{"formula": "8H-SiC", "case": "-4.5% [0001] uniaxial strain, lateral dimensions fixed", "experimental value": "unstrained SiC (phase not stated): hole mass 1 m_e (mean value)", "xc": "DFT-PBEsol", "orientationally averaged effective hole mass (harmonic average) [m_e]": 0.534, "energy relative to the unstrained structure [meV atom⁻¹]": 39.26, "σ_uniaxial (tensile > 0) [GPa]": -26.69}
{"formula": "Na2La2Zr3O10", "sg": "I4/mmm", "case": "constrained to the Na2La2Ti3O10 lattice", "xc": "DFT-PBEsol", "remark": "doubtful", "orientationally averaged effective hole mass (harmonic average) [m_e]": 1.240}
{"formula": "Na2BiSbO6", "sg": "R3", "case": "(0001) in-plane biaxial strain of -1%", "xc": "DFT-r2SCAN", "remark": "doubtful", "orientationally averaged effective hole mass (harmonic average) [m_e]": 5.375}
{"formula": "Ba2TiSnO6", "sg": "P4/mmm", "xc": "DFT-PBEsol", "remark": "doubtful", "orientationally averaged effective hole mass (harmonic average) [m_e]": 1.064}
{"formula": "SnC2O6", "sg": "C2", "xc": "DFT-PBEsol", "orientationally averaged effective hole mass (harmonic average) [m_e]": 2.052}
{"formula": "GeSb2SeTe3", "case": "two-dimensional structure, uniaxial strain εxx = +2%, x ∥ shortest lattice vector", "xc": "DFT-PBE", "orientationally averaged effective hole mass (harmonic average) [m_e]": 0.587, "energy relative to the unstrained structure [meV atom⁻¹]": 1.954, "uniaxial membrane stress (negative in compression) [N/m]": 1.443}
{"formula": "Sc2In3AlN6", "sg": "Amm2", "xc": "DFT-PBEsol", "remark": "doubtful", "orientationally averaged effective hole mass (harmonic average) [m_e]": 1.558}
{"formula": "SiGe", "sg": "P-3m1", "case": "-4.5% [0001] uniaxial strain", "xc": "DFT-r2SCAN", "orientationally averaged effective hole mass (harmonic average) [m_e]": 0.245, "energy relative to the unstrained structure [meV atom⁻¹]": 27.34, "σ_uniaxial (tensile > 0) [GPa]": -9.082}